revPBE run on alpha-cristobalite silicon(IV) oxide (space group No. 92) (remark: doubtful: it includes the strain energy of another functional's geometry) finished: ΔE relative to Ima2 = -12.48 meV atom⁻¹